{"formula": "amorphous In-Ga-Zn oxide (In:Ga:Zn = 2:1:1)", "case": "O atom (bonded to 2 Ga and 2 Zn; 2.93 Å from the defect) at interstitial H (charge +1; as a hydroxyl; nearest metals Zn at 2.3 Å, Zn at 2.3 Å, In at 2.6 Å, Ga at 2.8 Å and In at 3.0 Å)", "xc": "LAK on r2SCAN geometries", "remark": "such values missed their lab check; a learned potential made the glass", "quadrupole coupling C_Q of ¹⁷O [MHz]": -2.23}
{"formula": "amorphous InGaZnO4", "case": "O atom (bonded to 1 Ga and 2 Zn; 3.95 Å from the defect) at an O vacancy holding one H (charge -1; as H on metal; the missing O was bonded to 1 In, 1 Ga and 2 Zn; nearest metals Zn at 1.9 Å, Zn at 2.1 Å, In at 2.7 Å, Ga at 2.7 Å and Zn at 3.1 Å)", "xc": "DFT-r2SCAN", "remark": "such values missed their lab check; a learned potential made the glass; metals trap two of the electrons, and in HSE06 such forms are almost never as stable as charge +1", "quadrupole coupling C_Q of ¹⁷O [MHz]": 5.85, "field-gradient asymmetry η": 0.64}
{"formula": "amorphous multicomponent oxide with In, Ga and Zn cations in a mole ratio of 1:3:2", "case": "O atom (bonded to 1 In, 1 Ga and 2 Zn at 2.01 to 2.21 Å), defect-free, quenched sample 4", "xc": "r2SCAN with semicore states", "remark": "such values missed their lab check; a learned potential made the glass", "quadrupole coupling C_Q of ¹⁷O [MHz]": -2.43}
{"formula": "amorphous indium-zinc oxide (1:5 In:Zn)", "case": "O atom (bonded to 3 Zn; to 4 Zn without the defect; 3.37 Å from the defect) at an O vacancy holding one H (charge -1; as H on metal; the missing O was bonded to 4 Zn; nearest metals Zn at 1.8 Å, Zn at 1.9 Å, Zn at 2.4 Å, Zn at 2.6 Å and Zn at 3.2 Å)", "xc": "HSE06 on r2SCAN geometries", "remark": "such values missed their lab check; a learned potential made the glass; it may ionize in a larger cell; metals trap two of the electrons, and in HSE06 such forms are almost never as stable as charge +1; the sign means little, as η is near 1", "quadrupole coupling C_Q of ¹⁷O [MHz]": -2.97}
{"formula": "amorphous In-Ga-Zn oxide (In:Ga:Zn = 4:1:1)", "case": "O atom (bonded to 3 In and 1 Zn; 3.85 Å from the defect) at an O vacancy holding one H (charge -1; as H on metal; the missing O was bonded to 1 In and 2 Ga; nearest metals Zn at 1.7 Å, In at 1.8 Å, In at 2.3 Å, In at 2.4 Å and Ga at 3.5 Å)", "xc": "LAK on r2SCAN geometries", "remark": "such values missed their lab check; a learned potential made the glass; metals trap two of the electrons, and in HSE06 such forms are almost never as stable as charge +1", "quadrupole coupling C_Q of ¹⁷O [MHz]": -1.97}
{"formula": "amorphous gallium-zinc oxide (1:5 Ga:Zn)", "case": "O atom (bonded to 4 Zn at 1.91 to 2.04 Å), defect-free, quenched sample 2", "xc": "DFT-r2SCAN", "remark": "such values missed their lab check; a learned potential made the glass", "quadrupole coupling C_Q of ¹⁷O [MHz]": 2.11, "field-gradient asymmetry η": 0.38}
{"formula": "amorphous multicomponent oxide with In, Ga and Zn cations in a mole ratio of 2:1:3", "case": "O atom (bonded to 1 In and 3 Zn; 2.90 Å from the defect) at an O vacancy holding one H (charge -1; as H on metal; the missing O was bonded to 2 In and 2 Zn; nearest metals Zn at 1.9 Å, In at 1.9 Å, Zn at 2.3 Å, In at 2.6 Å and Zn at 3.7 Å)", "xc": "HSE06 on r2SCAN geometries", "remark": "such values missed their lab check; a learned potential made the glass; it may ionize in a larger cell; metals trap two of the electrons, and in HSE06 such forms are almost never as stable as charge +1", "quadrupole coupling C_Q of ¹⁷O [MHz]": -3.05}
{"formula": "amorphous In2O3", "case": "O atom (bonded to 3 In; 3.09 Å from the defect) at an O vacancy holding two H (charge 0; as two H on metals; the missing O was bonded to 4 In; nearest metals In at 2.0 Å, In at 2.1 Å, In at 2.9 Å, In at 3.2 Å and In at 3.6 Å)", "xc": "HSE06 on r2SCAN geometries", "remark": "such values missed their lab check; a learned potential made the glass; the structure isn't a minimum in HSE06", "quadrupole coupling C_Q of ¹⁷O [MHz]": 5.47}
{"formula": "amorphous multicomponent oxide with In, Ga and Zn cations in a mole ratio of 3:1:1", "case": "O atom (bonded to 4 In; 3.55 Å from the defect) at interstitial H (charge +1; as a hydroxyl; nearest metals In at 2.6 Å, In at 2.6 Å, In at 2.8 Å, In at 2.9 Å and In at 3.1 Å)", "xc": "LAK on r2SCAN geometries", "remark": "such values missed their lab check; a learned potential made the glass", "quadrupole coupling C_Q of ¹⁷O [MHz]": -2.79}
{"formula": "amorphous In-Ga-Zn oxide (In:Ga:Zn = 1:3:6)", "case": "O atom (bonded to 3 Zn; 2.76 Å from the defect) at an O vacancy holding two H (charge +2; as one H on metal and a hydroxyl; the missing O was bonded to 1 In, 1 Ga and 1 Zn; nearest metals Ga at 2.1 Å, Zn at 2.5 Å, In at 2.7 Å, Zn at 3.3 Å and Ga at 3.5 Å)", "xc": "HSE06 on r2SCAN geometries", "remark": "such values missed their lab check; a learned potential made the glass", "quadrupole coupling C_Q of ¹⁷O [MHz]": 4.59}
{"formula": "amorphous Ga-Zn oxide (Ga:Zn = 2:1)", "case": "O atom (bonded to 2 Ga and 1 Zn; 3.56 Å from the defect) at an O vacancy holding one H (charge -1; as H on metal; the missing O was bonded to 3 Ga; nearest metals Ga at 1.4 Å, Ga at 1.6 Å, Ga at 2.2 Å, Ga at 3.4 Å and Zn at 3.4 Å)", "xc": "HSE06 on r2SCAN geometries", "remark": "such values missed their lab check; a learned potential made the glass; metals trap two of the electrons, and in HSE06 such forms are almost never as stable as charge +1", "quadrupole coupling C_Q of ¹⁷O [MHz]": 5.10}
{"formula": "amorphous indium-zinc oxide (2:1 In:Zn)", "case": "O atom (bonded to 4 In; 3.09 Å from the defect) at interstitial H (charge +1; as a hydroxyl; nearest metals Zn at 2.4 Å, Zn at 2.5 Å, In at 2.6 Å, In at 2.7 Å and In at 2.9 Å)", "xc": "DFT-r2SCAN", "remark": "such values missed their lab check; a learned potential made the glass", "quadrupole coupling C_Q of ¹⁷O [MHz]": -2.55, "field-gradient asymmetry η": 0.41}
{"formula": "amorphous multicomponent oxide with In, Ga and Zn cations in a mole ratio of 1:1:2", "case": "O atom (bonded to 1 In and 2 Zn at 1.90 to 2.14 Å), defect-free, quenched sample 5", "xc": "HSE06 on r2SCAN geometries", "remark": "such values missed their lab check; a learned potential made the glass", "quadrupole coupling C_Q of ¹⁷O [MHz]": 3.94}
{"formula": "amorphous indium-gallium oxide (2:1 In:Ga)", "case": "O atom (bonded to 1 In and 2 Ga; 2.76 Å from the defect) at an O vacancy holding one H (charge -1; as H on metal; the missing O was bonded to 2 In and 1 Ga; nearest metals In at 1.8 Å, In at 2.2 Å, Ga at 2.9 Å, Ga at 3.2 Å and Ga at 3.2 Å)", "xc": "LAK on r2SCAN geometries", "remark": "such values missed their lab check; a learned potential made the glass; it may ionize in a larger cell; metals trap two of the electrons, and in HSE06 such forms are almost never as stable as charge +1", "quadrupole coupling C_Q of ¹⁷O [MHz]": 4.62}
{"formula": "amorphous multicomponent oxide with In, Ga and Zn cations in a mole ratio of 2:2:1", "case": "O atom (bonded to 1 In and 2 Ga; 3.37 Å from the defect) at interstitial H (charge +1; as a hydroxyl; nearest metals In at 2.6 Å, In at 2.8 Å, In at 2.9 Å, In at 3.0 Å and Ga at 3.1 Å)", "xc": "HSE06 on r2SCAN geometries", "remark": "such values missed their lab check; a learned potential made the glass", "quadrupole coupling C_Q of ¹⁷O [MHz]": 5.23}
{"formula": "amorphous indium-zinc oxide (5:1 In:Zn)", "case": "O atom (bonded to 3 In; 3.81 Å from the defect) at an O vacancy holding one H (charge +1; as H on metal; the missing O was bonded to 4 In; nearest metals In at 2.2 Å, In at 2.3 Å, In at 2.5 Å, In at 2.7 Å and Zn at 2.9 Å)", "xc": "HSE06 on r2SCAN geometries", "remark": "such values missed their lab check; a learned potential made the glass", "quadrupole coupling C_Q of ¹⁷O [MHz]": 5.74}
{"formula": "amorphous indium-gallium oxide (3:1 In:Ga)", "case": "O atom (neighbours In at 2.12 Å (which has 5 O), In at 2.15 Å (6 O), In at 2.31 Å (5 O), In at 2.33 Å (5 O); 2.76 Å from the defect) at an O vacancy holding one H (charge +1; as H on metal; the missing O was bonded to 3 In and 1 Ga; nearest metals In at 2.0 Å, In at 2.2 Å, In at 2.3 Å, Ga at 2.9 Å and In at 3.7 Å)", "xc": "DFT-r2SCAN", "remark": "such values missed their lab check; a learned potential made the glass", "quadrupole coupling C_Q of ¹⁷O [MHz]": 2.64, "field-gradient asymmetry η": 0.63}
{"formula": "amorphous multicomponent oxide with In, Ga and Zn cations in a mole ratio of 5:1:3", "case": "O atom (bonded to 2 In and 2 Zn; 3.31 Å from the defect) at an O vacancy holding one H (charge +1; as H on metal; the missing O was bonded to 1 Ga and 2 Zn; nearest metals Ga at 1.9 Å, Zn at 2.0 Å, Zn at 2.3 Å, In at 3.0 Å and Ga at 3.4 Å)", "xc": "LAK on r2SCAN geometries", "remark": "such values missed their lab check; a learned potential made the glass", "quadrupole coupling C_Q of ¹⁷O [MHz]": 1.54}
{"formula": "amorphous indium-zinc oxide (1:2 In:Zn)", "case": "O atom (bonded to 3 In and 1 Zn; 3.75 Å from the defect) at an O vacancy (charge +2; the missing O was bonded to 3 In and 1 Zn; nearest metals In at 2.3 Å, Zn at 2.5 Å, In at 2.7 Å, In at 3.2 Å and In at 3.3 Å)", "xc": "HSE06 on r2SCAN geometries", "remark": "such values missed their lab check; a learned potential made the glass", "quadrupole coupling C_Q of ¹⁷O [MHz]": 5.10}
{"formula": "amorphous indium-gallium oxide (1:1 In:Ga)", "case": "O atom (bonded to 2 In and 1 Ga at 1.85 to 2.16 Å), defect-free, quenched sample 4", "xc": "DFT-r2SCAN", "remark": "such values missed their lab check; a learned potential made the glass", "quadrupole coupling C_Q of ¹⁷O [MHz]": 5.12, "field-gradient asymmetry η": 0.57}
{"formula": "amorphous multicomponent oxide with In, Ga and Zn cations in a mole ratio of 3:1:2", "case": "O atom (neighbours Ga at 1.91 Å (which has 4 O), In at 2.14 Å (5 O), In at 2.14 Å (5 O); 2.58 Å from the defect) at an O vacancy (charge +2; the missing O was bonded to 3 In; nearest metals In at 2.1 Å, In at 2.2 Å, In at 2.6 Å, In at 2.7 Å and Zn at 3.6 Å)", "xc": "HSE06 on r2SCAN geometries", "remark": "such values missed their lab check; a learned potential made the glass; the sign means little, as η is near 1", "quadrupole coupling C_Q of ¹⁷O [MHz]": -4.79, "field-gradient asymmetry η": 1}
{"formula": "amorphous multicomponent oxide with In, Ga and Zn cations in a mole ratio of 5:1:6", "case": "O atom (bonded to 1 In and 3 Zn at 1.92 to 2.47 Å), defect-free, quenched sample 3", "xc": "r2SCAN with semicore states", "remark": "such values missed their lab check; a learned potential made the glass", "quadrupole coupling C_Q of ¹⁷O [MHz]": 3.68}
{"formula": "amorphous In-Ga-Zn oxide (In:Ga:Zn = 2:3:1)", "case": "O atom (bonded to 2 In and 1 Ga; 2.61 Å from the defect) at interstitial H (charge -1; as H on metal; nearest metals Ga at 1.6 Å, Zn at 1.7 Å, Ga at 2.5 Å, Ga at 3.0 Å and In at 3.0 Å)", "xc": "DFT-r2SCAN", "remark": "such values missed their lab check; a learned potential made the glass; usually not the lowest form at this charge; includes a lasting rearrangement of the glass", "quadrupole coupling C_Q of ¹⁷O [MHz]": 5.17, "field-gradient asymmetry η": 0.33}